Computed values

MgPbS2 (space group R3m)
functional: PET-MAD-S 1.6 (machine-learned potential)
volume: 28.3 Å³ per atom